Calculated properties

## Ru(chd)(CO)3 adsorbed on Ru(10-15) precovered with 5.9 O per nm², 1.69 nm² cell, chd: 1,3-cyclohexadiene
rev-vdW-DF2 results
remark: a ligand is bound by another atom than usual; the layer rearranges into a higher form than its reference, and a lower one may exist; an adsorbed state may be short-lived; the search may have missed a lower arrangement of the layer
shortest bond from adsorbate Ru to surface Ru: 2.85 Å
shortest bond from adsorbate C to surface Ru: 1.97 Å
shortest bond from adsorbate O to surface Ru: 2.14 Å
longest Ru-C bond length within the adsorbate: 2.54 Å
longest C-C bond length within the adsorbate: 1.54 Å
Ru-O bond length within the adsorbate: 2.34 Å